Calculated properties

r2SCAN run on EuO [Fm-3m], (110) surface, 3.5 Å film (remark: doubtful: it includes the strain energy of another functional's geometry) finished: surface energy = 0.9 J/m2
PBE run on Cr3Si-type Nb3Si (remark: doubtful: the average over energy may be far from the value at the Fermi level itself, and can even change the other way) finished: density of states within about 0.4 eV of the Fermi level = 1.013 states/eV per atom
PET-MAD-S 1.6 (machine-learned potential) run on LaPtIn [P-62m] finished: volume = 24 Å³/atom
PBE run on trigonal InAlP2 [P3m1], lead dopant on an aluminum site, 1/9 substitution finished: substitution energy = 2.0 eV
r2SCAN run on monoclinic MgZn5O6 [Cm], neutral oxygen vacancy (site 3 of 6), supercell size: 36 atoms, reference: pure elements finished: defect formation energy = 4.6 eV
LDA run on orthorhombic NbWMo [Fmm2], (010) facet, 4.5 Å thick layer finished: surface energy = 3.1 J/m2
PBEsol run on monoclinic HfSnS4 [C2/m], sheet, 2-layer finished: electron affinity = 6.4 eV
AM05 run on hexagonal Mg3Au [P6_3/mmc], (0001) facet, 4.3 Å thick layer finished: work function = 2.9 eV
PBEsol run on trigonal PbSiC2 [P3m1] finished: lattice constant a = 3.385 Å, lattice constant c = 11.29 Å
PBEsol run on rhombohedral Si2CGe [R3m], (11-20) facet, 8.5 Å thick layer finished: mean distance to the nearest neighbour = 2.067 Å, distance between the film's outermost nuclei = 8.585 Å, shortest distance between two atoms = 1.784 Å
PBE run on orthorhombic TiSi (titanium monosilicide) [Cmmm], (010) facet, 8.2 Å thick layer finished: work function = 3.6 eV
TPSS run on IrPtGeSi [Pmc21], neutral N interstitial, 32-atom cell, from the pure elements (remark: doubtful: it includes the strain energy of another functional's geometry) finished: defect formation energy = 2.8 eV
PBEsol run on orthorhombic NbPdSi [Pnma], (001) facet, 14.8 Å thick layer finished: surface energy = 2.5 J/m2
LDA run on rhombohedral Tl2O (thallium(I) oxide) [R-3m], sheet, 1-layer-thick film finished: electron affinity = 4.3 eV
PBE run on trigonal GaAlAsSb [P3m1] finished: volume = 27 Å³/atom
PBE run on tetragonal Sr2HfSnO6 [I4/m] finished: energy of formation = -2.8 eV/atom
PBEsol run on C14 Mg2Y [P6_3/mmc], neutral yttrium-on-magnesium antisite (site 2 of 2), Y-rich limit, 36-atom supercell finished: defect formation energy = 0.4 eV
r²SCAN+D3(BJ)-ATM run on orthorhombic magnesium germanium nitride, (100) facet, 8.3 Å thick layer finished: electron affinity = 3.3 eV
PBE+D3(BJ) run on monoclinic Bi3SbSeTe5 [Cm], sheet, 3-layer (remark: doubtful) finished: electron affinity = 4.3 eV
r²SCAN+rVV10 run on PtAu [P-6m2], (11-20) surface, 9.7 Å film finished: surface energy = 1.8 J/m2
HSE06 run on 2H-SnS2 [P-3m1], sheet, 2 layers finished: electron affinity = 5.0 eV; vs experiment: SnS2 (P-3m1): electron affinity 4.16 eV (single crystal, 300 K, slight surface contamination, possible band bending, XPS and IPES)
PBEsol run on monoclinic FeCo4 [C2/m], (100) facet, 3.6 Å thick layer finished: net moment = 1.9 μB/atom
PBEsol0 run on monoclinic Cd5S2SeTe2 [Cm] finished: computed widest gap near the Fermi level = 1.429 eV, computed gap between filled and empty levels = 1.429 eV
PBEsol run on monoclinic AlInN2 [Cm], phosphorus dopant on a nitrogen site (site 3 of 4), 1/16 substitution finished: substitution energy = 2.1 eV
PBE+rVV10L run on tetragonal TaTiP2 [P4/mmm] finished: density of states within about 0.4 eV of the Fermi level = 0.605 states/eV per atom
r2SCAN run on tetragonal AlPS4 (aluminum thiophosphate) [I-4], germanium dopant on a phosphorus site, x_Ge = 20% finished: lattice constant a = 5.549 Å, lattice constant c = 8.903 Å, mean distance from the doped site to its 4 nearest neighbours = 2.211 Å, change in volume per atom = 0.701 %
PBE run on orthorhombic Rh2CoCu3Ni2 [Fmm2] finished: density = 9.695 g/cm³, mean distance to the nearest neighbour = 2.552 Å, lattice constant a = 5.254 Å, lattice constant b = 8.445 Å, lattice constant c = 8.844 Å, mean distance from Co to its 12 nearest neighbours = 2.582 Å
r2SCAN run on W [Im-3m], (110) surface, 11.2 Å film finished: density of states within about 0.2 eV of the Fermi level = 0.627 states/eV per atom
PBE run on TiNbSi2 [Immm], (100) surface, 5.4 Å film finished: work function = 4.1 eV
PBEsol+D3(BJ) run on ε-indium monoselenide, sheet, 1-layer-thick film finished: ionization energy = 6.0 eV
r2SCAN run on monoclinic Li2SeO4 (lithium selenate) [P2_1/c] (remark: doubtful) finished: hole mass (harmonic mean over directions) = 6.487 m_e
r2SCAN run on PtAl, (001) film, about 10 Å thick, with Ga for the outermost Al finished: work function = 4.6 eV